Computed values

Within r²SCAN+rVV10, LaYO3 crystallizing in the ilmenite structure type (relaxed to zero stress, R-3 symmetry) (remark: not checked against measurements; the ilmenite-type cell's phonons weren't tested) is found to have a smallest lattice constant of 5.979 Å, a second-longest unit-cell edge of 5.979 Å, a longest unit-cell edge of 15.400 Å, a cell volume divided by the number of formula units of 79.46 Å3 and a Δr_max from ideal atomic positions of 0.17 Å.
Within r²SCAN+rVV10, TiO2 (anatase, 8 f.u.) with Ti partially replaced by 1 B and 1 Ta (most stable arrangement identified, P1 cell fully relaxed at 0 GPa) (remark: not checked against measurements) is found to have a smallest lattice constant of 3.788 Å, a second-longest unit-cell edge of 3.797 Å, a longest unit-cell edge of 9.489 Å, a cell volume divided by the number of formula units of 34.10 Å3 and a Δr_max from ideal atomic positions of 1.13 Å.
anatase TiO2 with 1 Be for Ti and 1 O vacancy in 16 formula units (lowest arrangement found, stress-free, space group P1) was studied in r²SCAN+rVV10 (remark: not checked against measurements), where its smallest lattice constant equals 3.770 Å, its second-longest unit-cell edge equals 3.777 Å, its longest unit-cell edge equals 9.578 Å, its cell volume divided by the number of formula units equals 34.10 Å3 and its Δr_max from ideal atomic positions equals 0.78 Å.
In/F co-substituted anatase TiO2 with 2 In on the Ti sublattice and 2 F on the O sublattice per 8 f.u. (lowest-energy configuration found, relaxed to zero stress, space group P-421m) was studied in r²SCAN+rVV10 (remark: not checked against measurements), where its smallest lattice constant equals 3.808 Å, its second-longest unit-cell edge equals 3.808 Å, its longest unit-cell edge equals 10.199 Å, its cell volume divided by the number of formula units equals 36.98 Å3 and its Δr_max from ideal atomic positions equals 0.52 Å.